Calculated properties

gas-phase ion-pair formation e⁻ + Si(OH)(OEt)3 → Si(OEt)3⁺ + OH⁻ + e⁻
functional: r²SCAN-D4//ωB97X-D3(BJ)
remark: not checked against measurements
thermochemical threshold at 0 K: 9.92 eV

gas-phase dissociative electron attachment e⁻ + BH3(SMe2) → BH2(SMe2) + H⁻
functional: B2GP-PLYP-D3(BJ)//ωB97X-D3(BJ)
remark: not checked against measurements
thermochemical threshold at 0 K: 3.43 eV

electron-induced heterolytic dissociation Ti(CF3)Cl3 → TiCl3⁻ + CF3⁺ in the gas phase
functional: B2GP-PLYP-D3(BJ)//ωB97X-D3(BJ)
remark: not checked against measurements
thermochemical threshold at 0 K: 9.16 eV

gas-phase DEA reaction GeCl3(OAc) + e⁻ → GeCl2(OAc)⁻ + Cl
functional: r²SCAN-D4//ωB97X-D3(BJ)
remark: not checked against measurements
thermochemical threshold at 0 K: 0.11 eV

gas-phase ion-pair formation e⁻ + ZrF(NMe2) → ZrF⁺ + NMe2⁻ + e⁻
functional: B2GP-PLYP-D3(BJ)//ωB97X-D3(BJ)
remark: not checked against measurements; a ground state's spin is unsure
thermochemical threshold at 0 K: 10.15 eV

gas-phase dissociative electron attachment e⁻ + RhCp(C2H4) → Rh(C2H4)⁻ + Cp
functional: ωB97M-V//ωB97X-D3(BJ)
remark: not checked against measurements; spin-contaminated
thermochemical threshold at 0 K: 2.83 eV

the gas-phase dissociative ionization e⁻ + NbO(OMe)3 → NbO(OMe)2 + OCH3⁺ (rearranged) + 2 e⁻
functional: PBE0-D3(BJ)//ωB97X-D3(BJ)
remark: not checked against measurements
thermochemical threshold at 0 K: 11.80 eV

gas-phase dissociative ionization e⁻ + RhMeCl2 → RhCl2⁺ + CH3 + 2 e⁻
functional: B2GP-PLYP-D3(BJ)//ωB97X-D3(BJ)
remark: not checked against measurements; a ground state's spin is unsure
thermochemical threshold at 0 K: 11.93 eV

gas-phase dissociative electron attachment e⁻ + InMe(NEtMe) → InMe + NEtMe⁻
functional: r²SCAN-D4//ωB97X-D3(BJ)
remark: not checked against measurements
thermochemical threshold at 0 K: 0.56 eV

electron-impact cracking of InH3(AsH3) gas to InH2(AsH3)⁺ + H + 2e⁻
functional: PBE0-D3(BJ)//ωB97X-D3(BJ)
remark: not checked against measurements
thermochemical threshold at 0 K: 8.85 eV

AlH(g) + e⁻ → Al(g) + H⁻(g)
functional: PBE0-D3(BJ)//ωB97X-D3(BJ)
remark: not checked against measurements
thermochemical threshold at 0 K: 2.30 eV

the gas-phase dissociative ionization e⁻ + AsH2(NH2) → AsH2⁺ + NH2 + 2 e⁻
functional: B2GP-PLYP-D3(BJ)//ωB97X-D3(BJ)
remark: not checked against measurements
thermochemical threshold at 0 K: 12.00 eV

the gas-phase dissociative electron attachment e⁻ + BHI2 → BHI⁻ + I
functional: ωB97M-V//ωB97X-D3(BJ)
remark: not checked against measurements
thermochemical threshold at 0 K: 2.29 eV

gas-phase dissociative electron attachment e⁻ + Si(O)Me → SiMe + O⁻
functional: r²SCAN-D4//ωB97X-D3(BJ)
remark: not checked against measurements
thermochemical threshold at 0 K: 4.83 eV

electron-induced loss of a singly charged bromine cation from gas-phase TiOBr2 leaving neutral TiOBr and 2 free electrons
functional: ωB97M-V//ωB97X-D3(BJ)
remark: not checked against measurements; unsure, as CCSD(T) disagrees
thermochemical threshold at 0 K: 15.31 eV

gas-phase ion-pair formation e⁻ + MoO2Cl(OMe) → MoO2Cl⁻ + OCH3⁺ (rearranged) + e⁻
functional: CCSD(T)//ωB97X-D3(BJ)
remark: not checked against measurements; some of this molecule's thresholds have a large triples correction; a ground state's spin is unsure
thermochemical threshold at 0 K: 8.98 eV

gas-phase dissociative electron attachment e⁻ + Ni(MeCp)2 → Ni(MeCp) + MeCp⁻
functional: PBE0-D3(BJ)//ωB97X-D3(BJ)
remark: not checked against measurements
thermochemical threshold at 0 K: 1.95 eV

gas-phase DEA reaction GaHFCl + e⁻ → GaFCl⁻ + H
functional: B2GP-PLYP-D3(BJ)//ωB97X-D3(BJ)
remark: not checked against measurements
thermochemical threshold at 0 K: 0.31 eV

the gas-phase dissociative ionization e⁻ + AlMe(NMe2) → Al(NMe2) + CH3⁺ + 2 e⁻
functional: ωB97M-V//ωB97X-D3(BJ)
remark: not checked against measurements
thermochemical threshold at 0 K: 11.27 eV

gas-phase dissociative electron attachment e⁻ + WO2(OMe) → WO(OMe) + O⁻
functional: r²SCAN-D4//ωB97X-D3(BJ)
remark: not checked against measurements
thermochemical threshold at 0 K: 5.95 eV

electron-induced loss of a singly charged oxygen cation from gas-phase MoOCl4 leaving neutral MoCl4 and 2 free electrons
functional: CCSD(T)//ωB97X-D3(BJ)
remark: not checked against measurements; some of this molecule's thresholds have a large triples correction
thermochemical threshold at 0 K: 18.33 eV

electron-induced loss of a singly charged hydrogen cation from gas-phase SiH2Br2 leaving neutral SiHBr2 and 2 free electrons
functional: PBE0-D3(BJ)//ωB97X-D3(BJ)
remark: not checked against measurements
thermochemical threshold at 0 K: 17.22 eV

electron-induced dipolar dissociation of gaseous AlClBr into Br⁻ and AlCl⁺
functional: r²SCAN-D4//ωB97X-D3(BJ)
remark: not checked against measurements
thermochemical threshold at 0 K: 8.34 eV

gas-phase electron-impact dissociative ionization AlH2(CF3) + e⁻ → CF3⁺ + AlH2 + 2e⁻
functional: CCSD(T)//ωB97X-D3(BJ)
remark: not checked against measurements
thermochemical threshold at 0 K: 12.46 eV

electron-impact cracking of LaCl2Br gas to LaCl2⁺ + Br + 2e⁻
functional: PBE0-D3(BJ)//ωB97X-D3(BJ)
remark: not checked against measurements
thermochemical threshold at 0 K: 10.56 eV

electron-induced heterolytic dissociation Fe(CO)3(NH3) → Fe(CO)2(NH3)⁻ + CO⁺ in the gas phase
functional: r²SCAN-D4//ωB97X-D3(BJ)
remark: not checked against measurements; a ground state's spin is unsure
thermochemical threshold at 0 K: 15.17 eV

electron-induced dipolar dissociation of gaseous InH2(OH) into H⁻ and InH(OH)⁺
functional: PBE0-D3(BJ)//ωB97X-D3(BJ)
remark: not checked against measurements
thermochemical threshold at 0 K: 9.34 eV

the gas-phase ion-pair formation e⁻ + GeCl2(NH2)2 → GeCl2(NH2)⁺ + NH2⁻ + e⁻
functional: CCSD(T)//ωB97X-D3(BJ)
remark: not checked against measurements
thermochemical threshold at 0 K: 10.62 eV

dissociative electron attachment to gas-phase HCNH producing NH⁻ and CH, parent molecule: iminomethyl radical
functional: PBE0-D3(BJ)//ωB97X-D3(BJ)
remark: not checked against measurements
thermochemical threshold at 0 K: 6.89 eV

gas-phase ion-pair formation e⁻ + B(allyl)Cl2 → BCl2⁻ + allyl⁺ + e⁻
functional: CCSD(T)//ωB97X-D3(BJ)
remark: not checked against measurements
thermochemical threshold at 0 K: 10.48 eV

gas-phase reaction e + Co(SiH3) → SiH3⁺ + Co + 2e
functional: PBE0-D3(BJ)//ωB97X-D3(BJ)
remark: not checked against measurements
thermochemical threshold at 0 K: 10.62 eV

gas-phase dissociative ionization e⁻ + Hf(NMe2)2(NEtMe) → Hf(NMe2)2⁺ + NEtMe + 2 e⁻
functional: ωB97M-V//ωB97X-D3(BJ)
remark: not checked against measurements
thermochemical threshold at 0 K: 9.48 eV